DFT results

With AMSET without the carriers' screening of phonons (r²SCAN's bands fitted to HSE06's, with spin-orbit coupling), we obtain for tetragonal Ag2InGaTe4 in I-4, tetragonal (temperature: 600, bands: hse06, carriers: holes, doping: 19) a mobility of holes at 600 K by AMSET of 45 cm²/(V s), a mobility of holes at 600 K by AMSET along the second-best axis of 43 cm²/(V s), a share of polar phonons in the pure crystal's scattering of holes at 600 K of 90 %, a rate at which polar phonons scatter holes in the pure crystal at 600 K of 66.0 per ps, a mobility with 10¹⁹ holes per cm³ at 600 K by AMSET of 36 cm²/(V s) and a conductivity with 10¹⁹ holes per cm³ at 600 K by AMSET of 58 S/cm.
With AMSET without the carriers' screening of phonons (r²SCAN's bands fitted to HSE06's, with spin-orbit coupling), we obtain for spinel CdIn2Se4 in Fd-3m, cubic (temperature: 600, bands: hse06, carriers: holes, doping: 19) a mobility of holes at 600 K by AMSET of 4 cm²/(V s), a mobility of holes at 600 K by AMSET along the second-best axis of 4 cm²/(V s), a share of polar phonons in the pure crystal's scattering of holes at 600 K of 93 %, a rate at which polar phonons scatter holes in the pure crystal at 600 K of 261.6 per ps, a mobility with 10¹⁹ holes per cm³ at 600 K by AMSET of 3 cm²/(V s) and a conductivity with 10¹⁹ holes per cm³ at 600 K by AMSET of 5 S/cm.
With AMSET without the carriers' screening of phonons (r²SCAN's bands fitted to HSE06's, with spin-orbit coupling), we obtain for tetragonal NaCu2VO4 in I-42m, tetragonal (temperature: 600, bands: hse06, carriers: holes, doping: 19) a mobility of holes at 600 K by AMSET of 1 cm²/(V s), a mobility of holes at 600 K by AMSET along the second-best axis of 1 cm²/(V s), a share of polar phonons in the pure crystal's scattering of holes at 600 K of 86 %, a rate at which polar phonons scatter holes in the pure crystal at 600 K of 303.6 per ps, a mobility with 10¹⁹ holes per cm³ at 600 K by AMSET of 1 cm²/(V s) and a conductivity with 10¹⁹ holes per cm³ at 600 K by AMSET of 2 S/cm.
With AMSET without the carriers' screening of phonons (r²SCAN's bands fitted to HSE06's, with spin-orbit coupling), we obtain for tetragonal Ba4BiNSe in I4mm, tetragonal (temperature: 600, bands: hse06, carriers: holes, doping: 19) a mobility of holes at 600 K by AMSET of 11 cm²/(V s), a mobility of holes at 600 K by AMSET along the second-best axis of 16 cm²/(V s), a share of polar phonons in the pure crystal's scattering of holes at 600 K of 97 %, a rate at which polar phonons scatter holes in the pure crystal at 600 K of 314.3 per ps, a mobility with 10¹⁹ holes per cm³ at 600 K by AMSET of 11 cm²/(V s) and a conductivity with 10¹⁹ holes per cm³ at 600 K by AMSET of 17 S/cm.